Relaxed structures from a DFT study of these cases:
- bulk polar (Pca21) ZrO2; stress-free
- bulk hcp Ru; stress-free
- a shorted capacitor of polar (Pca21) ZrO2 (111) between Ru(0001) electrodes; 6 cation planes thick, hcp Ru strained to fit the film, abrupt single-domain model

They can include metastable forms, forms that only their symmetry keeps from distorting, and reference structures, such as a clean host or a free molecule. Many lattices were held, and may come from another functional. Learned potentials proposed many of the starting structures, and made any amorphous part.

A periodic stack of film and electrode (47 O, 42 Ru and 24 Zr atoms), relaxed in r2SCAN+rVV10 with its third lattice vector free:
113
Lattice="-3.5037 6.2559 0 -7.3049 0 0 1.6113 1.269 30.8284" pbc="T T T"
O -5.27 0.985 0.226
O -5.25 5.141 0.473
O -3.123 2.263 0.736
O -7.117 2.789 0.815
O -9.285 4.655 1.169
O -0.079 0.226 2.009
O -3.354 0.111 2.135
O -5.067 3.319 2.224
Zr -5.153 5.307 2.743
Zr -6.98 2.206 2.82
Zr -3.505 2.122 2.926
Zr -8.82 5.403 2.95
O -5.33 1.139 3.361
O -7.293 4.151 3.402
O -1.562 1.628 3.536
O -3.168 4.329 3.633
O -5.38 5.387 4.783
O -3.679 2.164 4.966
O -6.815 2.282 5.102
O -8.552 5.597 5.132
Zr -7.034 4.287 5.743
Zr -1.578 1.248 5.791
Zr -3.398 4.274 5.771
Zr -5.245 1.212 5.929
O -1.657 3.269 5.959
O -3.434 6.272 6.325
O -3.219 0.446 6.733
O -5.122 3.459 6.658
O -7.478 4.43 7.727
O -1.02 1.61 7.9
O -5.42 1.175 7.988
O -3.055 4.309 8.004
Zr -3.337 6.298 8.654
Zr -5 3.301 8.8
O -5.246 5.363 8.759
Zr -7.056 6.288 8.762
Zr -1.442 3.311 8.931
O -3.319 2.074 9.319
O -8.762 5.469 9.702
O -6.75 2.902 9.772
O -0.356 0.44 10.586
O -4.369 3.822 10.798
O -6.607 6.318 10.965
O -1.612 3.294 11.065
O -5.27 1.212 11.649
Zr -3.325 2.111 11.577
Zr -7.089 2.141 11.719
Zr -8.454 5.361 11.806
Zr -4.93 5.414 11.936
O -6.72 4.167 12.361
O -1.534 1.303 12.68
O -2.953 5.243 12.776
O -3.968 2.746 13.374
O -7.76 5.958 13.779
O -6.675 2.139 13.896
O -5.098 5.46 14.141
O -1.426 3.454 14.484
Zr -6.815 4.209 14.594
Zr -3.301 4.237 14.685
Zr -1.121 1.237 14.752
Zr -4.956 1.289 14.785
O -2.838 6.31 15.385
O -3.017 1.556 15.476
O -5.078 3.343 15.514
Ru -9.487 6.592 17.437
Ru -3.164 1.313 17.5
Ru -0.616 2.258 17.539
Ru -5.291 3.168 17.528
Ru -7.362 4.87 17.519
Ru -2.59 4.003 17.586
Ru -4.699 5.783 17.556
Ru -4.812 1.591 19.501
Ru -2.16 2.483 19.582
Ru -6.857 3.41 19.583
Ru -4.199 4.285 19.573
Ru -1.574 5.191 19.579
Ru -6.267 6.061 19.554
Ru -3.628 6.977 19.557
Ru -3.256 1.307 21.648
Ru -5.278 3.086 21.646
Ru -0.601 2.21 21.662
Ru -2.65 3.992 21.666
Ru -7.326 4.894 21.671
Ru -4.704 5.782 21.658
Ru -9.367 6.683 21.655
Ru -4.802 1.601 23.785
Ru -2.169 2.499 23.782
Ru -6.852 3.397 23.796
Ru -4.223 4.279 23.776
Ru -1.574 5.176 23.801
Ru -6.271 6.055 23.795
Ru -3.628 6.963 23.792
Ru -3.228 1.314 25.865
Ru -0.631 2.205 25.884
Ru -5.283 3.111 25.869
Ru -2.678 3.987 25.867
Ru -7.326 4.863 25.943
Ru -4.69 5.765 25.89
Ru -2.061 6.678 25.88
Ru -4.744 1.65 27.877
Ru -2.217 2.493 27.922
Ru -4.206 4.235 27.944
Ru -1.648 5.19 27.921
Ru -6.206 6.103 27.935
Ru -3.659 6.959 27.893
Ru -6.826 3.239 27.973
O -1.73 5.447 29.943
O 0.323 2.371 30.035
O -6.229 6.23 29.962
Zr -7.165 4.482 30.539
Zr -1.626 1.53 30.713
Zr -3.437 4.317 30.78
Zr -8.868 7.336 30.782
